V_Si close to the interface between nitrided SiO2 and the polar faces of 4H-SiC, 0.6 Å into the 4H-SiC from interface 1, the Si face, (0001), of 4H-SiC against nitrided SiO2, at a site bonded to 3 C + 1 N by HSE06 (remark: one site in one model; this method missed its lab check) → isotropic C-13 hyperfine coupling of the atom with the most spin at charge state -3 116.2 MHz